DFT results

[DFT-PBEsol] interstitial O at the (211) twin boundary in θ-CuAl2, 1.36 solute atoms per nm² (remark: not checked against measurements; may include another fault beside the boundary): segregation energy from the same sort of site in bulk CuAl2 (negative if bound) at the most stable site = -0.41 eV